gaseous PdOCl⁻, triplet, anion of: chlorooxopalladium; PBE0-D3(BJ)//ωB97X-D3(BJ) (remark: the singlet is spin-contaminated, so the true gap is probably about twice this); singlet energy relative to the triplet (without ZPE): 0.44 eV
gaseous RhOBr, name: bromooxorhodium; PBE0-D3(BJ)//ωB97X-D3(BJ) (remark: the singlet is spin-contaminated, so the true gap is probably about twice this); singlet energy relative to the triplet (without ZPE): 0.24 eV
gaseous SeH⁺, triplet, cation of: selenium monohydride; r2SCAN-D4//ωB97X-D3(BJ) (remark: the singlet is spin-contaminated, so the true gap is probably about twice this); singlet energy relative to the triplet (without ZPE): 0.41 eV
gaseous RhF3, name: rhodium trifluoride; PBE0-D3(BJ)//ωB97X-D3(BJ) (remark: the singlet is spin-contaminated, so the true gap is probably about twice this); singlet energy relative to the triplet (without ZPE): 0.36 eV
gaseous Mo(NtBu)H2, name: (tert-butylimido)dihydridomolybdenum; PBE0-D3(BJ)//ωB97X-D3(BJ) (remark: the singlet is spin-contaminated, so the true gap is probably about twice this); singlet energy relative to the triplet (without ZPE): 0.37 eV
gaseous Zr(OtBu)⁻, triplet, anion of: (tert-butoxo)zirconium; PBE0-D3(BJ)//ωB97X-D3(BJ) (remark: the singlet is spin-contaminated, so the true gap is probably about twice this); singlet energy relative to the triplet (without ZPE): 0.26 eV
gaseous ReBr5, name: rhenium pentabromide; r2SCAN-D4//ωB97X-D3(BJ) (remark: the singlet is spin-contaminated, so the true gap is probably about twice this); singlet energy relative to the triplet (without ZPE): 0.28 eV
gaseous V(NH2)3, name: triamidovanadium; r2SCAN-D4//ωB97X-D3(BJ) (remark: the singlet is spin-contaminated, so the true gap is probably about twice this); singlet energy relative to the triplet (without ZPE): 0.38 eV